Computed values

clean W(110), HfCl4 adsorbed on a full inhibitor layer of isopropanol (bound by iPrOH → C3H7O* + ½ H2; 4.0 per nm²), surface cell area 1.48 nm² by transition-state theory on optB88-vdW//r2SCAN+rVV10 (remark: not checked against measurements; it binds more strongly between the inhibitors; rates may be too high at low temperature; with estimated vibrations) → log10[k_des,mol (s⁻¹)] at 150 °C 12.0, log10[k_des,mol (s⁻¹)] at 250 °C 12.9
clean Ru(0001), (cyclopentadienyl)tris(dimethylamido)hafnium adsorbed on a full inhibitor layer of hexanethiol (bound by HexSH → C6H13S* + ½ H2; 5.7 per nm²), surface cell area 1.57 nm² by transition-state theory on optB88-vdW//r2SCAN+rVV10 (remark: not checked against measurements; with estimated vibrations) → log10[k_des,mol (s⁻¹)] at 150 °C 12.7
amorphous Al₂O₃ with 7.2 OH/nm², bis(tert-butylimido)bis(dimethylamido)molybdenum adsorbed on a full inhibitor layer of bis(dimethylamino)dimethylsilane (bound by SiMe2(NMe2)2 + H* → SiC4H12N* + C2H7N; 1.8 per nm²), surface cell area 1.11 nm² by transition-state theory on ωB97M-V//r2SCAN+rVV10 (remark: not checked against measurements; crowded by its periodic images; one patch of a glass that a learned potential made; the slab has a lower form; with estimated vibrations) → log10[k_des,mol (s⁻¹)] at 150 °C 11.2, log10[k_des,mol (s⁻¹)] at 250 °C 12.9
SiO₂ (amorphous, dried, strained exposed Si, 1.4 free OH/nm²), tricarbonyl(trimethylenemethane)ruthenium adsorbed, surface cell area 1.45 nm² by transition-state theory on rev-vdW-DF2//r2SCAN+rVV10 (remark: not checked against measurements; one patch of a glass that a learned potential made; the slab has a lower form) → log10[k_des,mol (s⁻¹)] at 150 °C 12.4
clean Cu(111), tetrakis(dimethylamido)hafnium adsorbed on a full inhibitor layer of ethanol (bound by EtOH → C2H5O* + ½ H2; 4.7 per nm²), less one molecule per cell,, surface cell area 1.48 nm² by transition-state theory on optB88-vdW//r2SCAN+rVV10 (remark: not checked against measurements; the inhibitors move aside, over an unknown barrier; with estimated vibrations) → log10[k_des,mol (s⁻¹)] at 150 °C 11.7